First-principles data

compound	system	method	remark	thermodynamically stable charge state for EF at the Si0.25Ge0.75 valence band maximum [e]	thermodynamically stable charge state at EF = E_CBM in Si0.25Ge0.75 [e]
a Ge vacancy near the interface of SiO2 on relaxed Si0.25Ge0.75(001)	4.7 Å into the Si0.25Ge0.75 from interface 2, at a site bonded to 3 Ge + 1 Si	HISS	one site in one model; shallow levels aren't counted; includes a wider rearrangement of the stack; a broken-symmetry spin state	0.00	-2